Calculations on tetragonal ScPd₅Si [P4/mmm] with r2SCAN yield an a-axis length of 3.949 Å and a c lattice constant of 6.939 Å. With LDA, we obtain for a Cd dopant on a vanadium site (Cd_V) in hexagonal ordered VCl₁.₅Br₁.₅ [P6̄2m] (1 in 6) (remark: doubtful: it includes the strain energy of another functional's geometry) a substitution energy E_sub of 1.39 eV. With MS1, we obtain for O substituting for N (next to 2 Ti and 4 Zr) in Zr3TiN4 [C2/m] (12.5% O) an electronic density of states near the Fermi level (within about 0.4 eV) of 0.352 states/eV per atom. Calculations on a neutral Se-on-Sn antisite defect (SeSn) in tetragonal Ag₂CuSnSe₄ [I4̄2m] (32-atom cell) with HSE06 yield an electronic density of states near the Fermi level (within about 0.4 eV) of 0.427 states/eV per atom. With r2SCAN, we obtain for a neutral Mg vacancy in MgGa5 [C2/m] (36-atom cell) a mean outward relaxation of the nearest neighbours around the defect of -0.110 Å and a maximum host-atom displacement of 0.151 Å. With PBEsol, we obtain for a Hf dopant on a Nb site (HfNb) (site 1 of 2) in monoclinic Nb₆C₅ (1 in 18) a substitution energy E_sub of -0.72 eV. Calculations on a neutral O vacancy (2-fold site) in BaSrGa4O8 [P-31m] (42-atom cell) with PBE0 yield a computed largest energy gap near the Fermi level of 4.468 eV and a computed electronic gap between occupied and empty levels of 4.468 eV. Calculations on a neutral Pd vacancy (site 3 of 5) in HfPd14Al [P4/mmm] (32-atom cell, from the pure elements) with r2SCAN yield a formation enthalpy of 1.57 eV. With PBEsol, we obtain for the (110) surface plane of tetragonal AgSn [I4/m] (15.0 Å film) an electronic density of states near the Fermi level (within about 0.2 eV) of 0.381 states/eV per atom. With r2SCAN, we obtain for a N dopant on a C site (NC) in orthorhombic Si₅C [Cmc2₁] (1 in 6) a substitution energy E_sub of -1.18 eV. With r2SCAN, we obtain for tetragonal Ra₂ZrO₄ [I4/mmm] a mean atomic volume of 17.9 Å³ per atom. With r2SCAN, we obtain for the (100) surface plane of orthorhombic CoNi₃ [Imm2] (7.3 Å film) a total magnetic moment per atom of 1.03 μB/atom. Calculations on Se substituting for Br (4-fold site) in RbCu2Br3 [Cmcm] (1 in 12) with HSE06 yield an a-axis length of 9.854 Å, a unit cell dimension b of 12.94 Å, a c lattice constant of 5.583 Å, an average distance from the dopant site to its 4 nearest neighbors of 2.379 Å and a volumetric strain based on volume per atom of -1.202 %. Calculations on a substitutional Zn atom (ZnNb) in bcc niobium (1 in 32) with HSE06 yield an electronic density of states near the Fermi level (within about 0.4 eV) of 1.089 states/eV per atom. Calculations on an Ag dopant on a Mg site (AgMg) in hexagonal MgTa₃B₈ [P6/mmm] (1 in 4) with HSE06 (remark: doubtful) yield a substitution energy E_sub of 2.59 eV. Calculations on a Na dopant on a Mg site (Na_Mg) in spinel Mg₂VO₄ (1 in 8) with HSE06 (remark: doubtful: the cells may be in different spin or electronic states, so their differences needn't come from the stated change) yield a substitution energy E_sub of 2.65 eV. With r2SCAN, we obtain for the (100) surface plane of tetragonal TaNb₂Mo₅ [I4/mmm] (9.0 Å film) a surface formation energy of 2.84 J/m2. With LDA, we obtain for a Ni dopant on a Co site (NiCo) in monoclinic LaCoC₂ [Cc] (1 in 8) (remark: doubtful: it includes the strain energy of another functional's geometry) a substitution energy E_sub of -0.02 eV. Calculations on a neutral Sn vacancy (VSn) (site 7 of 7) in trigonal ordered Sn₀.₄₃₇₅Ge₀.₃₇₅Si₀.₁₈₇₅ [P3m1] (48-atom cell) with HSE06 yield an electronic density of states near the Fermi level (within about 0.4 eV) of 0.136 states/eV per atom. Calculations on TiNbWN3 [P-6] with MVS yield an electronic density of states near the Fermi level (within about 0.4 eV) of 0.058 states/eV per atom. Calculations on the (001) surface plane of orthorhombic thallium manganese chloride [Pnma] (14.4 Å film) with PBEsol yield a computed E_g of 1.58 eV. With r2SCAN+rVV10, we obtain for Ru substituting for Cr in CrIr3 [Pm-3m] (1 in 8) (remark: doubtful) a net spin magnetization integrated over the cell of 11.29 μB. With r2SCAN, we obtain for a neutral Co-on-Sc antisite in ScCoCuSn [F-43m] (32-atom cell) a mean outward relaxation of the nearest neighbours around the defect of -0.205 Å and a maximum host-atom displacement of 0.277 Å. Calculations on Pt substituting for Pd in HfPd2Te6 [P-3m1] (1 in 8) with rVV10 yield a substitution energy E_sub of -0.26 eV. Calculations on RbNbO3 [R3m] with PBEsol yield a conduction-band effective mass of 1.02 m_0. Calculations on a Zr dopant on a Hf site (ZrHf) in hexagonal Hf₂Mo₃Si [P6₃/mmc] (25% Zr) with r2SCAN yield an a-axis length of 5.260 Å, a c lattice constant of 8.627 Å, an average distance from the dopant site to its 16 nearest neighbors of 3.123 Å and a volumetric strain based on volume per atom of 0.363 %. Calculations on monoclinic Tl₂SnF₂Br₄ [C2/m] with HSE06+BSE yield a binding energy E_b of the lowest-energy direct exciton of 0.686 eV. Calculations on a neutral Pt-on-Y antisite defect (PtY) (6-fold site) in orthorhombic Y₂Pt₅Cu₅ [Pmmm] (24-atom cell) with r2SCAN yield an electronic density of states near the Fermi level (within about 0.4 eV) of 0.485 states/eV per atom. With PET-OMat-S (machine-learned potential), we obtain for the (111) surface plane of cubic MoZn₃ [Pm3̄m] (8.8 Å film) a surface formation energy of 1.65 J/m2. With PBEsol+D3(BJ), we obtain for a neutral Ag vacancy (VAg) (10-fold site) in monoclinic SrAg₈Ga₄ [C2/m] (26-atom cell, from the pure elements) (remark: doubtful: it includes the strain energy of another functional's geometry) a formation enthalpy of 1.14 eV. With r2SCAN, we obtain for the (101) surface plane of tetragonal ordered In₀.₅Ga₀.₅Te [I4/mcm] (7.8 Å film) an E_vac − E_CBM of 3.97 eV. Calculations on the (001) surface of Zr2In [C2/m] (13.8 Å film) with MACE-MPA-0 (machine-learned potential) yield a surface formation energy of 1.28 J/m2.